Computed values

Task: estimate the EV93 result for InCdBiBr6 [P312].
Answer: mean high-frequency relative permittivity 4.075 and long-wavelength index of refraction (isotropic average) 2.019

Q: What does r2SCAN meta-GGA give for PbGe2Te3 [Cm] (remark: doubtful)?
A: The mean high-frequency relative permittivity is 22.33 and the long-wavelength index of refraction (isotropic average) is 4.726.

Task: estimate the r2SCAN meta-GGA result for Cd4SeTe3 [I-42m] (remark: doubtful).
Answer: mean high-frequency relative permittivity 7.344 and long-wavelength index of refraction (isotropic average) 2.710

When unstrained ZnS (phase not stated) is measured, the refractive index is 2.36 (optical region). When unstrained ZnS (wurtzite, P63mc) is measured, the size of the birefringence is 0.004 (single crystal, at 1400 nm). When unstrained ZnS (zincblende, F-43m) is measured, the electronic permittivity is 5.14.
Q: What does r2SCAN+D3(BJ) give for ZnS [P3m1] (+2.4% biaxial strain in the (0001) plane)?
A: The mean high-frequency relative permittivity is 5.412, the long-wavelength index of refraction (isotropic average) is 2.326 and the extraordinary minus ordinary refractive index is -0.023.

Q: What does GAM give for NaCuAl2O4 [R-3m] (1 + 1 superlattice)?
A: The mean high-frequency relative permittivity is 3.761, the energy at which optical absorption first reaches 10 per micrometre is 3.194 eV, the reflectivity at 589 nm is 12.78 %, the index of refraction at 589 nm is 2.112, the k (589 nm) is 0.029 and the index of refraction at 193 nm is 1.860.

Task: estimate the r2SCAN meta-GGA result for SnPbTi2O6 [I4mm].
Answer: mean high-frequency relative permittivity 5.951 and long-wavelength index of refraction (isotropic average) 2.439

Q: What does r2SCAN meta-GGA give for LiNa3I4 [I-42m]?
A: The mean high-frequency relative permittivity is 2.622, the long-wavelength index of refraction (isotropic average) is 1.619 and the extraordinary minus ordinary refractive index is -0.002.

Task: estimate the DFT (PBEsol) result for Rb2LiIrI2Br4 [C2/m].
Answer: mean high-frequency relative permittivity 3.867 and long-wavelength index of refraction (isotropic average) 1.967